Computed values

amorphous InGaZnO4 (cooled at 270 K/ps), 24 In atoms, defect-free, quenched sample 6 | r2SCAN (remark: such values missed their lab check, which had only other elements; a learned potential made the glass) | site-averaged absolute value of C_Q for ¹¹⁵In (all In sites): 227 MHz | average absolute nuclear quadrupole coupling constant (C_Q) of ¹¹⁵In for the 10 sites with 5-fold oxygen coordination: 262 MHz | average absolute nuclear quadrupole coupling constant (C_Q) of ¹¹⁵In for the 13 sites with 6-fold oxygen coordination: 201 MHz
amorphous In-Ga mixed oxide with a molar In-to-Ga ratio of 2:1, 48 In atoms, non-defective cell, melt-quench realization 1 | r2SCAN (remark: such values missed their lab check, which had only other elements; a learned potential made the glass) | site-averaged absolute value of C_Q for ¹¹⁵In (all In sites): 196 MHz | average absolute nuclear quadrupole coupling constant (C_Q) of ¹¹⁵In for the 18 sites with 5-fold oxygen coordination: 209 MHz | average absolute nuclear quadrupole coupling constant (C_Q) of ¹¹⁵In for the 27 sites with 6-fold oxygen coordination: 187 MHz
amorphous In-Ga-Zn oxide (In:Ga:Zn = 1:1:2), 18 In atoms, defect-free, quenched sample 4 | HSE06 on r²SCAN geometries (remark: such values missed their lab check, which had only other elements; a learned potential made the glass) | site-averaged absolute value of C_Q for ¹¹⁵In (all In sites): 212 MHz | average absolute nuclear quadrupole coupling constant (C_Q) of ¹¹⁵In for the 7 sites with 5-fold oxygen coordination: 254 MHz | average absolute nuclear quadrupole coupling constant (C_Q) of ¹¹⁵In for the 9 sites with 6-fold oxygen coordination: 183 MHz
amorphous In₂O₃, no defects | r2SCAN (remark: such values missed their lab check, which had only other elements; a learned potential made the glass) | site- and sample-averaged magnitude of the quadrupolar coupling C_Q for ¹¹⁵In (4 quenched samples): 196 MHz | ¹¹⁵In NMR quadrupolar coupling C_Q (mean absolute value, minimum over 4 melt-quench models): 190 MHz | average absolute indium-115 quadrupole coupling constant C_Q (largest of 4 quenched samples): 199 MHz | scatter (1σ) of the mean size of the quadrupole coupling C_Q of ¹¹⁵In (over 4 quenched samples): 4 MHz
amorphous indium gallium zinc oxide with an atomic ratio of In:Ga:Zn = 1:3:2, 12 In atoms, non-defective cell, melt-quench realization 7 | LAK on r²SCAN geometries (remark: such values missed their lab check, which had only other elements; a learned potential made the glass) | site-averaged absolute value of C_Q for ¹¹⁵In (all In sites): 215 MHz | average absolute nuclear quadrupole coupling constant (C_Q) of ¹¹⁵In for the 7 sites with 5-fold oxygen coordination: 221 MHz | average absolute nuclear quadrupole coupling constant (C_Q) of ¹¹⁵In for the 3 sites with 6-fold oxygen coordination: 239 MHz
amorphous indium gallium zinc oxide with an atomic ratio of In:Ga:Zn = 3:1:2, 36 In atoms, non-defective cell, melt-quench realization 2 | HSE06 on r²SCAN geometries (remark: such values missed their lab check, which had only other elements; a learned potential made the glass) | site-averaged absolute value of C_Q for ¹¹⁵In (all In sites): 204 MHz | average absolute nuclear quadrupole coupling constant (C_Q) of ¹¹⁵In for the 17 sites with 5-fold oxygen coordination: 234 MHz | average absolute nuclear quadrupole coupling constant (C_Q) of ¹¹⁵In for the 18 sites with 6-fold oxygen coordination: 174 MHz
amorphous In-Ga-Zn oxide (In:Ga:Zn = 2:2:1), 28 In atoms, defect-free, quenched sample 3 | r2SCAN (remark: such values missed their lab check, which had only other elements; a learned potential made the glass) | site-averaged absolute value of C_Q for ¹¹⁵In (all In sites): 201 MHz | average absolute nuclear quadrupole coupling constant (C_Q) of ¹¹⁵In for the 6 sites with 5-fold oxygen coordination: 227 MHz | average absolute nuclear quadrupole coupling constant (C_Q) of ¹¹⁵In for the 21 sites with 6-fold oxygen coordination: 186 MHz
amorphous indium gallium zinc oxide with an atomic ratio of In:Ga:Zn = 5:1:6, 30 In atoms, non-defective cell, melt-quench realization 3 | r²SCAN with semicore states (remark: such values missed their lab check, which had only other elements; a learned potential made the glass) | site-averaged absolute value of C_Q for ¹¹⁵In (all In sites): 240 MHz | average absolute nuclear quadrupole coupling constant (C_Q) of ¹¹⁵In for the 3 sites with 4-fold oxygen coordination: 409 MHz | average absolute nuclear quadrupole coupling constant (C_Q) of ¹¹⁵In for the 13 sites with 5-fold oxygen coordination: 231 MHz | average absolute nuclear quadrupole coupling constant (C_Q) of ¹¹⁵In for the 14 sites with 6-fold oxygen coordination: 212 MHz
amorphous In-Zn mixed oxide with a molar In-to-Zn ratio of 1:3, no defects | HSE06 on r²SCAN geometries (remark: such values missed their lab check, which had only other elements; a learned potential made the glass) | site- and sample-averaged magnitude of the quadrupolar coupling C_Q for ¹¹⁵In (4 quenched samples): 199 MHz | ¹¹⁵In NMR quadrupolar coupling C_Q (mean absolute value, minimum over 4 melt-quench models): 189 MHz | average absolute indium-115 quadrupole coupling constant C_Q (largest of 4 quenched samples): 210 MHz | scatter (1σ) of the mean size of the quadrupole coupling C_Q of ¹¹⁵In (over 4 quenched samples): 9 MHz
amorphous In-Zn oxide (In:Zn = 1:1), 36 In atoms, defect-free, quenched sample 3 | r²SCAN with semicore states (remark: such values missed their lab check, which had only other elements; a learned potential made the glass) | site-averaged absolute value of C_Q for ¹¹⁵In (all In sites): 212 MHz | average absolute nuclear quadrupole coupling constant (C_Q) of ¹¹⁵In for the 15 sites with 5-fold oxygen coordination: 238 MHz | average absolute nuclear quadrupole coupling constant (C_Q) of ¹¹⁵In for the 21 sites with 6-fold oxygen coordination: 193 MHz
amorphous indium gallium zinc oxide with an atomic ratio of In:Ga:Zn = 4:1:1, 48 In atoms, non-defective cell, melt-quench realization 3 | HSE06 on r²SCAN geometries (remark: such values missed their lab check, which had only other elements; a learned potential made the glass) | site-averaged absolute value of C_Q for ¹¹⁵In (all In sites): 219 MHz | average absolute nuclear quadrupole coupling constant (C_Q) of ¹¹⁵In for the 17 sites with 5-fold oxygen coordination: 256 MHz | average absolute nuclear quadrupole coupling constant (C_Q) of ¹¹⁵In for the 29 sites with 6-fold oxygen coordination: 198 MHz
amorphous indium gallium zinc oxide with an atomic ratio of In:Ga:Zn = 1:2:1, 18 In atoms, non-defective cell, melt-quench realization 4 | r2SCAN (remark: such values missed their lab check, which had only other elements; a learned potential made the glass) | site-averaged absolute value of C_Q for ¹¹⁵In (all In sites): 195 MHz | average absolute nuclear quadrupole coupling constant (C_Q) of ¹¹⁵In for the 7 sites with 5-fold oxygen coordination: 211 MHz | average absolute nuclear quadrupole coupling constant (C_Q) of ¹¹⁵In for the 11 sites with 6-fold oxygen coordination: 185 MHz